DFT results

[PBEsol] Ti4Ag3Au5 in Imm2 (remark: doubtful: the cell and its end members may not have kept one structure): mixing enthalpy with respect to P4/nmm TiAg2 and P4/nmm TiAu2 = 1.471 meV atom⁻¹
[PET-OMat-S (machine-learned potential)] Ti2AgAu3 in Imma (remark: doubtful: the cell and its end members may not have kept one structure): mixing enthalpy with respect to P4/nmm TiAg2 and P4/nmm TiAu2 = -46.17 meV atom⁻¹